Computed values

LDA predicts that PdFe (Pmma, orthorhombic) has an orbital moment of the most magnetic element of 0.080 μB.

HSEsol predicts that Al2Cr3MoC2 (P3m1, trigonal) (-0.5% biaxial strain in the (10-10) plane) has a V/N of 11 A^3/atom.

r²SCAN gives Ni7Ta (Fm-3m, cubic) (remark: doubtful) a spin polarisation of the electronic states near the Fermi level of -77.54 % and a maximum spin magnetic moment on a single atom of 0.990 μB.

TASK gives BiTiBaNaO6 (F-43m, cubic) (+1% biaxial strain in the (001) plane, other dimensions held) a calculated E_gap of 1.5 eV.

revTPSS gives Ni2Co2IrSi10 (R3m, rhombohedral) a DOS within ~0.4 eV of E_F of 0.220 states/eV per atom.

OFR2 predicts that SnLa2O (P4/nmm, tetragonal) has a DOS within ~0.2 eV of E_F of 0.258 states/eV per atom.

r2SCAN+rVV10 gives Ga5B3N7As (P3m1, trigonal) a V/N of 11 A^3/atom.

HSE06 predicts that TiZr2SrBa2O9 (P-3m1, trigonal) has a V/N of 14 A^3/atom.